DFT results

Within HSE, CaCdC4N4S4 (space group #5) (remark: doubtful: two programs disagree under PBEsol) is found to have a ∠(a, c) of the conventional cell of 96.11 degrees.
Within r²SCAN, PbSiC (space group #8) (remark: doubtful: two programs disagree under PBEsol) is found to have a ∠(a, c) of the conventional cell of 110.4 degrees.
F (elemental fluorine) (space group #12) was studied in r2SCAN+D3(BJ), where its ∠(a, c) of the conventional cell equals 117.5 degrees.